HfVS2Te2 (P2/m) was studied in rev-vdW-DF2, where its N(E) within ~0.2 eV of E_F equals 0.614 states/eV per atom, its spin polarization around the Fermi energy equals 59.04 % and its maximum spin magnetic moment on a single atom equals 1.234 Bohr magnetons.
Within r²SCAN+SOC, tetragonal BaRuZnP (P4/nmm) is found to have a N(E) within ~0.2 eV of E_F of 0.423 states/eV per atom.
A (11-20) film of BaSrCuGe (about 9 Å thick (on the ordered crystal's own axes), with Li for the outermost Ba) was studied in DFT-r2SCAN, where its N(E) within ~0.2 eV of E_F equals 0.418 states/eV per atom, its spin polarization around the Fermi energy equals -2.55 % and its maximum spin magnetic moment on a single atom equals 0.038 Bohr magnetons.
Within rMS-RPBEl, trigonal InSnSb(112̄0) surface (P3m1) (10.7 Å thin film) is found to have a N(E) within ~0.2 eV of E_F of 0.448 states/eV per atom.
Within rev-vdW-DF2, tetragonal PtPb₂(100) surface (I4/mcm) (13.9 Å thin film) is found to have a N(E) within ~0.2 eV of E_F of 0.498 states/eV per atom.
hexagonal LaIr(101̄0) surface (P6₃/mmc) (11.5 Å thin film) was studied in vdW-DF-cx, where its N(E) within ~0.2 eV of E_F equals 0.512 states/eV per atom.
tetragonal Ti₂NbPd (P4/mmm) was studied in SOGGA, where its N(E) within ~0.2 eV of E_F equals 0.890 states/eV per atom and its mean Fermi speed equals 3.583 10⁵ m/s.
Within DFT (LDA), the (110) surface of rock-salt InAs (Fm-3m) (4.0 Å film) is found to have a N(E) within ~0.2 eV of E_F of 0.367 states/eV per atom.
Within DFT-PBEsol, the (100) surface of TiV5 (Cmmm) (4.3 Å film) is found to have a N(E) within ~0.2 eV of E_F of 1.174 states/eV per atom.
Within SOGGA, a sheet of Ta2Te2Se (C2/m) (2 layers) is found to have a N(E) within ~0.2 eV of E_F of 0.412 states/eV per atom.
Within vdW-DF2, tetragonal YPd₃Au₄(100) surface (I4/mmm) (10.2 Å thin film) is found to have a N(E) within ~0.2 eV of E_F of 0.418 states/eV per atom.
Within rev-vdW-DF2, tetragonal HfTiSi(101) surface (P4/nmm) (9.9 Å thin film) is found to have a N(E) within ~0.2 eV of E_F of 1.223 states/eV per atom.
The (100) surface of InGa4Al (C2/m) (13.5 Å film) was studied in DFT-HSE06 (remark: doubtful), where its N(E) within ~0.2 eV of E_F equals 0.318 states/eV per atom.
Within DFT (LDA), monoclinic MnFe₄PtNi₂(010) surface (Cm) (5.4 Å thin film) is found to have a N(E) within ~0.2 eV of E_F of 0.994 states/eV per atom, a spin polarization around the Fermi energy of -40.92 % and a maximum spin magnetic moment on a single atom of 4.111 Bohr magnetons.
Within DFT-PBEsol, tetragonal Ta₂Mo(110) surface (I4/mmm) (11.3 Å thin film) is found to have a N(E) within ~0.2 eV of E_F of 0.896 states/eV per atom.
A (001)-oriented slab of Ca₃Mg₂In₂ (≈10-Å-thick layer with the outermost Ca substituted by Li, indices in the ordered crystal's lattice basis) was studied in DFT-HSE06, where its N(E) within ~0.2 eV of E_F equals 0.538 states/eV per atom.
orthorhombic WCrB(100) surface (Immm) (7.6 Å thin film) was studied in HISS, where its N(E) within ~0.2 eV of E_F equals 0.328 states/eV per atom.
tetragonal MoGeSi(110) surface (P4/mmm) (6.9 Å thin film) was studied in DFT-r2SCAN, where its N(E) within ~0.2 eV of E_F equals 0.699 states/eV per atom.
tetragonal SrPtAuSn₂ (P4/nmm) was studied in DFT-PBEsol (remark: doubtful), where its N(E) within ~0.2 eV of E_F equals 0.385 states/eV per atom.
Within r²SCAN+SOC, monoclinic Ca₃Ga₄Al₂(010) surface (C2/m) (4.4 Å thin film) is found to have a N(E) within ~0.2 eV of E_F of 0.618 states/eV per atom.
Within r²SCAN+D3(BJ), a sheet of TaMo2S6 (Cm) (1 layer) is found to have a N(E) within ~0.2 eV of E_F of 0.280 states/eV per atom.
monoclinic Y₆CSe₃S₂(100) surface (C2/m) (9.5 Å thin film) was studied in DFT-r2SCAN, where its N(E) within ~0.2 eV of E_F equals 0.409 states/eV per atom.
Within DFT-HSE06, tetragonal MgAuZn₂ (I4/mmm) is found to have a N(E) within ~0.2 eV of E_F of 0.164 states/eV per atom and a mean Fermi speed of 12.58 10⁵ m/s.
Within DFT-PBEsol, tetragonal BaPdSn₃(100) surface (I4mm) (4.9 Å thin film) is found to have a N(E) within ~0.2 eV of E_F of 0.842 states/eV per atom.